| Formula | Symmetry | System | Theory | Remark | Result |
|---|---|---|---|---|---|
| beta-Ga2O3 | C2/m, monoclinic | (S_O–S_O) defect complex, in its lowest form at each charge | hybrid DFT (HSE06) | the pair may not be bound; not checked against measurements | relaxation volume (charge 0) 22.0 Å³; slope of the formation energy with tensile biaxial strain in the (001) plane (charge 0) -213 meV/%; slope of the formation energy with tensile strain under uniaxial stress along [100] (charge 0) 0 meV/% |
| α-quartz SiO2 | P3221, trigonal | (Al_Si–Ga_Si) defect complex, in its lowest form at each charge | DD-r2SCAN | the pair may not be bound; not checked against measurements | relaxation volume (charge -2, Fermi level at the valence band top) 16.1 Å³; relaxation volume (charge -2, Fermi level at the conduction band bottom) -25.3 Å³; slope of the formation energy with tensile biaxial strain in the (001) plane (charge -2, Fermi level at the valence band top) -82 meV/%; slope of the formation energy with tensile strain under uniaxial stress along [100] (charge -2, Fermi level at the valence band top, minimum over orientations) -49 meV/%; slope of the formation energy with tensile strain under uniaxial stress along [100] (charge -2, Fermi level at the valence band top, maximum over orientations) -24 meV/% |
| bcc W | - | complex of a substitutional vanadium dopant and a lattice vacancy, in the lowest form on its migration path | DFT-PBEsol | a rival form or path lies close; this method missed its lab check | relaxation volume -8.0 Å³ |
| BN | F-43m | C on N's site next to Mg on B's site, in its lowest form at each charge | hybrid DFT (HSE06) | not checked against measurements | relaxation volume (charge -1, Fermi level at the valence band top) 11.7 Å³; relaxation volume (charge -1, Fermi level at the conduction band bottom) 11.1 Å³; slope of the formation energy with tensile biaxial strain in the (001) plane (charge -1, Fermi level at the valence band top) -459 meV/%; slope of the formation energy with tensile strain under uniaxial stress along [110] (charge -1, Fermi level at the valence band top, minimum over orientations) -257 meV/%; slope of the formation energy with tensile strain under uniaxial stress along [110] (charge -1, Fermi level at the valence band top, maximum over orientations) -206 meV/% |
| zincblende AlAs | - | Zn_Al defect, in its lowest form at each charge | DD-r2SCAN | not checked against measurements | relaxation volume (charge 0) 0.3 Å³; slope of the formation energy with tensile biaxial strain in the (001) plane (charge 0) -1 meV/%; slope of the formation energy with tensile strain under uniaxial stress along [110] (charge 0, minimum over orientations) -23 meV/%; slope of the formation energy with tensile strain under uniaxial stress along [110] (charge 0, maximum over orientations) 21 meV/% |
| α-Al2O3 | R-3c, rhombohedral | (Ge_Al–V_Al) defect complex, in its lowest form at each charge | hybrid DFT (HSE06) | not checked against measurements | relaxation volume (charge -1, Fermi level at the valence band top) 4.3 Å³; relaxation volume (charge -1, Fermi level at the conduction band bottom) -3.9 Å³ |
| wurtzite GaN | P63mc, hexagonal | (Al_Ga–N_i) defect complex, in its lowest form at each charge | hybrid DFT (HSE06) | not checked against measurements | relaxation volume (charge +1, Fermi level at the valence band top) 10.9 Å³; relaxation volume (charge +1, Fermi level at the conduction band bottom) 17.0 Å³; slope of the formation energy with tensile biaxial strain in the (001) plane (charge +1, Fermi level at the valence band top) -236 meV/%; slope of the formation energy with tensile strain under uniaxial stress along [100] (charge +1, Fermi level at the valence band top, minimum over orientations) -101 meV/%; slope of the formation energy with tensile strain under uniaxial stress along [100] (charge +1, Fermi level at the valence band top, maximum over orientations) -39 meV/% |
| rocksalt ZrN | Fm-3m, cubic | (Cu_Zr–V_Zr) defect complex, in the lowest form on its migration path | DFT-PBEsol | not checked against measurements | relaxation volume -1.0 Å³ |
| C | Fd-3m | S on C's site next to interstitial H, in its lowest form at each charge | DFT (r2SCAN) | - | relaxation volume (charge +1, Fermi level at the valence band top) 10.2 Å³; relaxation volume (charge +1, Fermi level at the conduction band bottom) 11.0 Å³; slope of the formation energy with tensile biaxial strain in the (001) plane (charge +1, Fermi level at the valence band top) -513 meV/%; slope of the formation energy with tensile strain under uniaxial stress along [110] (charge +1, Fermi level at the valence band top, minimum over orientations) -299 meV/%; slope of the formation energy with tensile strain under uniaxial stress along [110] (charge +1, Fermi level at the valence band top, maximum over orientations) -207 meV/% |
| sphalerite ZnTe | - | (V_Zn–H_i) defect complex, in its lowest form at each charge | hybrid DFT (HSE06) | not checked against measurements | relaxation volume (charge -1, Fermi level at the valence band top) -7.5 Å³; relaxation volume (charge -1, Fermi level at the conduction band bottom) -25.0 Å³; slope of the formation energy with tensile biaxial strain in the (001) plane (charge -1, Fermi level at the valence band top) 21 meV/%; slope of the formation energy with tensile strain under uniaxial stress along [110] (charge -1, Fermi level at the valence band top, minimum over orientations) 5 meV/%; slope of the formation energy with tensile strain under uniaxial stress along [110] (charge -1, Fermi level at the valence band top, maximum over orientations) 15 meV/% |
| 4H-SiC | - | (B_Si–V_Si) defect complex, in its lowest form at each charge | hybrid DFT (HSE06) | the spin is unsure; the pair may not be bound; not checked against measurements | relaxation volume (charge -2, Fermi level at the valence band top) -3.5 Å³; relaxation volume (charge -2, Fermi level at the conduction band bottom) -4.2 Å³; slope of the formation energy with tensile biaxial strain in the (001) plane (charge -2, Fermi level at the valence band top) 141 meV/%; slope of the formation energy with tensile strain under uniaxial stress along [100] (charge -2, Fermi level at the valence band top, minimum over orientations) 27 meV/%; slope of the formation energy with tensile strain under uniaxial stress along [100] (charge -2, Fermi level at the valence band top, maximum over orientations) 83 meV/% |
| HfSiO4 | I41/amd | F on O's site next to N on O's site, in its lowest form at each charge | hybrid DFT (HSE06) | not checked against measurements | relaxation volume (charge 0) 3.1 Å³; slope of the formation energy with tensile biaxial strain in the (001) plane (charge 0) -48 meV/%; slope of the formation energy with tensile strain under uniaxial stress along [100] (charge 0, minimum over orientations) -51 meV/%; slope of the formation energy with tensile strain under uniaxial stress along [100] (charge 0, maximum over orientations) 5 meV/% |
| zinc-blende InP | F-43m | Cd on In's site next to interstitial H, in its lowest form at each charge | DFT (r2SCAN) | - | relaxation volume (charge 0) 10.8 Å³; slope of the formation energy with tensile biaxial strain in the (001) plane (charge 0) -42 meV/%; slope of the formation energy with tensile strain under uniaxial stress along [110] (charge 0, minimum over orientations) -24 meV/%; slope of the formation energy with tensile strain under uniaxial stress along [110] (charge 0, maximum over orientations) -17 meV/% |
| Cu2O | Pn-3m, cubic | (Zn_Cu–V_Cu) defect complex, in its lowest form at each charge | DFT (r2SCAN) | not checked against measurements | relaxation volume (charge 0) -19.8 Å³; slope of the formation energy with tensile biaxial strain in the (001) plane (charge 0, minimum over orientations) 18 meV/%; slope of the formation energy with tensile biaxial strain in the (001) plane (charge 0, maximum over orientations) 82 meV/%; slope of the formation energy with tensile strain under uniaxial stress along [110] (charge 0, minimum over orientations) -15 meV/%; slope of the formation energy with tensile strain under uniaxial stress along [110] (charge 0, maximum over orientations) 49 meV/% |
| wurtzite AlN | - | (B_Al–Sc_Al) defect complex, in its lowest form at each charge | DD-r2SCAN | not checked against measurements | relaxation volume (charge -1, Fermi level at the valence band top) -1.2 Å³; relaxation volume (charge -1, Fermi level at the conduction band bottom) -8.2 Å³; slope of the formation energy with tensile biaxial strain in the (001) plane (charge -1, Fermi level at the valence band top) -164 meV/%; slope of the formation energy with tensile strain under uniaxial stress along [100] (charge -1, Fermi level at the valence band top, minimum over orientations) -88 meV/%; slope of the formation energy with tensile strain under uniaxial stress along [100] (charge -1, Fermi level at the valence band top, maximum over orientations) -39 meV/% |
| ZrSiO4 | I41/amd, tetragonal | Ge_i defect, in the lowest form on its migration path | hybrid DFT (HSE06) | a rival form or path lies close; not checked against measurements | relaxation volume (charge 0) 14.6 Å³ |
| CaF2 | Fm-3m, cubic | (La_Ca–V_F) defect complex, in its lowest form at each charge | DFT (r2SCAN) | not checked against measurements | relaxation volume (charge -1, Fermi level at the valence band top) 18.4 Å³; relaxation volume (charge -1, Fermi level at the conduction band bottom) 7.7 Å³ |
| wurtzite BeO | P63mc, hexagonal | (Ti_Be–V_Be) defect complex, in the lowest form on its migration path | DFT (r2SCAN) | a rival form or path lies close; not checked against measurements | relaxation volume (charge 0) 8.4 Å³ |
| α-quartz GeO2 | P3121, trigonal | (N_O–N_O) defect complex, in its lowest form at each charge | DD-r2SCAN | not checked against measurements | relaxation volume (charge 0) -20.4 Å³; slope of the formation energy with tensile biaxial strain in the (001) plane (charge 0) 104 meV/%; slope of the formation energy with tensile strain under uniaxial stress along [100] (charge 0, minimum over orientations) -31 meV/%; slope of the formation energy with tensile strain under uniaxial stress along [100] (charge 0, maximum over orientations) 113 meV/% |
| rutile SnO2 | - | Ir_Sn defect, in its lowest form at each charge | DFT (r2SCAN) | not checked against measurements | relaxation volume (charge +2, Fermi level at the valence band top) -4.8 Å³; relaxation volume (charge +2, Fermi level at the conduction band bottom) 12.4 Å³ |
| diamond cubic Si | Fd-3m, cubic | (Sb_Si–Si_i) defect complex, in its lowest form at each charge | hybrid DFT (HSE06) | - | relaxation volume (charge 0) 23.6 Å³; slope of the formation energy with tensile biaxial strain in the (001) plane (charge 0, minimum over orientations) -294 meV/%; slope of the formation energy with tensile biaxial strain in the (001) plane (charge 0, maximum over orientations) 42 meV/%; slope of the formation energy with tensile strain under uniaxial stress along [110] (charge 0, minimum over orientations) -182 meV/%; slope of the formation energy with tensile strain under uniaxial stress along [110] (charge 0, maximum over orientations) 26 meV/% |
| MgO | Fm-3m | Cd on Mg's site next to a vacancy of Mg, in the lowest form on its migration path | DFT-PBEsol | not checked against measurements | relaxation volume (charge -2, Fermi level at the valence band top) 12.4 Å³; relaxation volume (charge -2, Fermi level at the conduction band bottom) -7.1 Å³ |
| monoclinic ZrO2 | P21/c, monoclinic | (Cl_O–Si_Zr) defect complex, in its lowest form at each charge | hybrid DFT (HSE06) | not checked against measurements | relaxation volume (charge -1, Fermi level at the valence band top) 4.7 Å³; relaxation volume (charge -1, Fermi level at the conduction band bottom) 5.3 Å³; slope of the formation energy with tensile biaxial strain in the (001) plane (charge -1, Fermi level at the valence band top) -119 meV/%; slope of the formation energy with tensile strain under uniaxial stress along [100] (charge -1, Fermi level at the valence band top) -23 meV/% |
| cubic Y2O3 | Ia-3, cubic | (Ca_Y–Zr_Y) defect complex, in its lowest form at each charge | HSEsol | not checked against measurements | relaxation volume (charge -1, Fermi level at the valence band top) -2.6 Å³; relaxation volume (charge -1, Fermi level at the conduction band bottom) -6.9 Å³ |